HISS predicts that In on Hf's site next to interstitial H in monoclinic HfO2 in P21/c (net spin 1 μB at charge -1 and 0 μB at charge -2, in a metastable form at charge -1) (remark: one charge is never the lowest (negative U); the pair isn't bound at some charges; the host also self-traps holes; such values missed their lab check) has an Eem for hole capture at q = -2 (vertical, if radiative) of 1.62 eV and a vertical photoionisation energy for hole release from charge state -1 of 5.80 eV.